DFT-PBEsol predicts that the (100) surface plane of TiAg2MgSe4 in I-4 (8.9 Å film) has an electron affinity (EA) of 4.89 eV.
DFT (LDA) gives the (100) surface of La5PAs4 in Immm (4.3 Å film) an electron affinity (EA) of 2.79 eV.
DFT-r2SCAN predicts that the (11-20) surface plane of IrKS2 in R3m (12.9 Å film) has an electron affinity (EA) of 2.84 eV.
HLE17 gives the (100) surface plane of NaRbO in P4/nmm (4.0 Å film) an electron affinity (EA) of 1.17 eV.
PBEsol+D3(BJ) gives a sheet of Ca2SCl2 in R-3m (3 layers) an electron affinity (EA) of 3.45 eV.
DFT-HSE06 predicts that the (11-20) surface plane of FeBaTeO6 in P312 (7.6 Å film) (remark: doubtful: the k-mesh, or the interpolation on it, may be too coarse) has an electron affinity (EA) of 7.23 eV.
r2SCAN+D4 predicts that the (001) surface of KLiO in Cmce (12.8 Å film) has an electron affinity (EA) of 1.77 eV.
HISS gives the (10-10) surface plane of SrSiV2O8 in P-3 (13.8 Å film) an electron affinity (EA) of 4.66 eV.
PBEsol+D3(BJ)+SOC predicts that a sheet of Te2Se in P6_3mc (2 layers) (remark: doubtful) has an electron affinity (EA) of 5.54 eV.
DFT (LDA) predicts that the (100) surface plane of NaK2SbO4 in I-4 (12.2 Å film) has an electron affinity (EA) of 3.50 eV.
WC gives the (100) surface plane of GeS2 in Fdd2 (6.4 Å film) an electron affinity (EA) of 4.04 eV.
DFT-r2SCAN predicts that a sheet of Ge2Bi2Se5 has an electron affinity (EA) of 4.76 eV.